Simulation summary

TiCoGe (P63mc), (10-10) surface, 13.7 Å film
functional: LDA
density of states within about 0.2 eV of the Fermi energy: 1.030 states/eV per atom

FePt<sub>4</sub>Pd, (101) slab, around 11 angstroms thick, outermost platinum swapped out for nickel
functional: HSE06
density of states within about 0.2 eV of the Fermi energy: 0.381 states/eV per atom
spin polarization near E<sub>F</sub>: -31.83 %
maximum local spin moment: 3.553 μ_B